Calculated properties

| compound | symmetry | system | functional | result |
|---|---|---|---|---|
| Ba₂HfO₄(001) surface | I4/mmm, tetragonal | - | DFT-r2SCAN | surface energy 0.6 J/m² |
| MgCd2ZnO4 | Imma | N on O's site | the study of a defect (r2SCAN, against HSE06's band edges) | defect's formation energy in mid-gap, under the growth that favours it 3.28 eV |
| sulvanite-type copper vanadium telluride | P4̄3m, cubic | - | r2SCAN+rVV10 | density 6.25 g/cm³; energy above competing phases -26 meV/atom; cohesive energy 3.69 eV/atom |
| AlSi3C3N | P3m1 | - | DFT-HSE06 | computed band gap 3.1 eV |
| Pd₂₉Tl₇(001) surface | Pmm2, orthorhombic | - | PET-MAD | adsorption energy of whole H2O by a learned potential, which relaxed the structures -0.49 eV |
| Ti₂Fe₄AlSiH(021) surface | Pmmm, orthorhombic | no spin | DFT-r2SCAN | surface energy 2.9 J/m² |
| Zr₇W₂Ge₂C₈(0001) surface | P6₃/mmc, hexagonal | - | DFT (LDA) | work function 5.7 eV |
| Sc₃Nb₂Bi₃ | P6₃/mcm, hexagonal | - | DFT-HSE06 | computed band gap 0.0 eV |